First-principles data

Within r²SCAN+rVV10//rev-vdW-DF2, the dissociation of adsorbed SiH2I2 into adsorbed SiH2I and adsorbed I on the Si-terminated (011) surface of MnP-type RhSi (b < a < c setting) precovered with 10.1 F per nm² (A = 1.58 nm²) (remark: the same calculation in rev-vdW-DF2 missed its lab check on clean surfaces' barriers; the surface itself rearranges; the layer rearranges into a lower form than its reference; the layer has a lower arrangement that the search missed; the barrier may be too high, as the path starts above the reactants' lowest state; counts from the reactant's rearranged layer; the top may be too high, as its layer is in a higher form than the reactant's; may include a further rebuilding of the surface) is found to have an activation energy (E_a) relative to the adsorbed reactant state of 3.42 eV.
The boron-sodium pair (B_Si–Na_i) in alpha-quartz silica (P3221) (lowest-energy structure taken separately for each charge) was studied in DD-r²SCAN (remark: not checked against measurements), where its Ω_rel for q = +1 with E_F at the valence-band maximum equals 7.4 Å^3 and its relaxation volume in charge state +1 with the Fermi level at the conduction band minimum equals 28.0 Å^3.
Within ωB97M-V/SMD//B3LYP-D4, the cleavage by aqueous H3PO4 of the Si–N bond of SiF2-NH in cyclic SiF2NH(SiH2NH), a cluster model for silicon nitride (3 added explicit waters, c(etchant) = 1 mol/L, along the associative path) (remark: this method missed its lab check) is found to have an electronic energy of the fourth transition state relative to the separated reactants (Si-O forms) of -105.3 kJ/mol, an IM4 adduct electronic energy relative to the sum of the isolated reactant energies of -180.2 kJ/mol, an electronic energy of the 5th TS (Si-N bond breaks) minus the sum of the electronic energies of the isolated reactants of -159.8 kJ/mol and a ΔE_elec of the product complex vs. separated reactants of -168.5 kJ/mol.
Osmium substituting for titanium in tetragonal strontium titanate (charge +3, spin 1/2, about C1 symmetry, nucleus: O with 1 Os at 1.87 Å, 1 Ti at 2.16 Å and 2 Sr at 2.81 to 2.82 Å, 1.87 Å from the atom with the most spin, mean of 2 alike) was studied in PBEsol on HSE06 geometries (remark: some of the distortion may be the host's own; the sign means little, as η is near 1), where its eQV_zz/h at the ¹⁷O nucleus equals 2.90 MHz.
Within r²SCAN molecular dynamics, the oxygen recoil atom in IGZO (layered, Ga/Zn-ordered structure, axes b < a < c, bonded to 2 Ga and 2 Zn, 182-atom cell at 0 K, kicked about 3° off [010], 33° from pointing at a bonded neighbour, on a line that passes 0.2 Å from the O atom 3.3 Å ahead, one trajectory after a recoil of 17.2 eV) (remark: may be off, as a trajectory didn't conserve energy well) is found to have a t(E_pot,max) of 115.0 fs, a recoil atom displacement at peak potential energy of 3.16 angstrom, a minimum Ga–Ga distance reached in the cell of 2.90 angstrom, a Ga–In distance of closest approach in the simulation cell of 3.26 angstrom, a Ga–O distance of closest approach in the simulation cell of 1.69 angstrom and a Ga–Zn distance of closest approach in the simulation cell of 2.42 angstrom.
cubic cobalt disilicide (Fm-3m) (fluorite structure, (110)[001] shear, other stress components relaxed) was studied in RPBE (remark: past the first instability in r2SCAN), where its Cauchy shear stress at 12.2% shear strain equals 6.82 GPa, its Cauchy shear stress at 14% shear strain equals 7.03 GPa, its Cauchy shear stress at 14.9% shear strain equals 7.12 GPa, its Cauchy shear stress at 15.8% shear strain equals 7.34 GPa, its Cauchy shear stress at 17.5% shear strain equals 8.57 GPa and its Cauchy shear stress at 21% shear strain equals 11.4 GPa.
A silicon interstitial defect in tetragonal TaTiN2 (I41/amd) (ordered alloy) was studied in optB86b-vdW on r²SCAN geometries (remark: not checked against measurements; it pushes an atom of N off its site), where its E_sol(Si) vs. bulk Si equals 8.26 eV.
Within CCSD(T)//ωB97X-D3(BJ), the gas-phase dissociative ionization e⁻ + ZrF3(NMe2) → ZrF2(NMe2)⁺ + F + 2 e⁻ (remark: not checked against measurements) is found to have a thermochemical threshold E_th(0 K) of 13.37 eV.
the gas-phase proton-transfer reaction W(OH)3Cl3 + H2O → W(OH)4Cl2 + HCl was studied in transition-state theory with Eckart tunneling on PW6B95-D3(BJ)//ωB97X-D3(BJ) (remark: the same calculation in ωB97M-V missed its lab check on rates; a lower saddle may exist), where its log₁₀[k_∞(100 °C)/(cm³ molec⁻¹ s⁻¹)] equals -22.6, its log₁₀[k_∞(200 °C)/(cm³ molec⁻¹ s⁻¹)] equals -20.9, its log₁₀[k_∞(300 °C)/(cm³ molec⁻¹ s⁻¹)] equals -19.7 and its log₁₀[k_∞(400 °C)/(cm³ molec⁻¹ s⁻¹)] equals -18.9.
the reaction ScI3* + SiH3* → ScI2* + SiH3I* on Sc/Si-terminated ScSi(010) (axes c < a < b) was studied in optB88-vdW//rev-vdW-DF2 (remark: this method puts whole depositions too far uphill; a pose with a barely broken bond is lower), where its reaction energy with each species adsorbed separately equals 1.69 eV.
Within harmonic transition-state theory on RPBE//rev-vdW-DF2, the reaction Sc(acac)3* → Sc(acac)2* + acac* on Al/Sc-terminated Al3Sc(111) precovered with 15.3 Al per nm² (2.03 nm² cell, acac: acetylacetonate) (remark: the barrier may be far too high, as the path may not begin at the reactant's lowest pose; the surface itself rearranges; DFT didn't follow the whole path; may be too fast, as any rise to the separated fragments isn't counted) is found to have a log10 of the reactive sticking probability at 300 °C of -19.2.
Within r²SCAN, a Ga atom (neighbours O at 1.75, 1.79 and 1.83 Å; nearest metal Zn at 2.59 Å; 2.38 Å from the defect) at an O vacancy (charge +2; the missing O was bonded to 2 In and 1 Ga; nearest metals Ga at 2.4 Å, In at 2.4 Å, In at 2.4 Å, Zn at 3.0 Å and In at 3.6 Å) in amorphous indium gallium zinc oxide with an atomic ratio of In:Ga:Zn = 1:2:1 (remark: such values missed their lab check; a learned potential made the glass) is found to have a ⁷¹Ga quadrupolar coupling constant C_Q of 55.1 MHz and a quadrupolar asymmetry of 0.59.